Calculated properties

According to PBEsol, Si: silicon with 1 C and 1 Si added, in charge state +2, structure 214bfb has a ΔE vs. initial structure of 1.10 eV.